Calculated properties

At the r2SCAN meta-GGA level, intermetallic YAuGa in Pnma, no. 62 shows a field gradient Vzz (Au) of 19.6 ×10²¹ V/m², a field gradient's asymmetry (Au) of 0.15, a quadrupole coupling size (Au) of 259 MHz and a highest NQR line (Au) of 130 MHz.

At the r2SCAN meta-GGA level, intermetallic MnNi₂Au in P4/mmm, no. 123 shows a field gradient Vzz (Mn) of 0.34 ×10²¹ V/m², a quadrupole coupling size (Mn) of 2.69 MHz and a highest NQR line (Mn) of 0.806 MHz.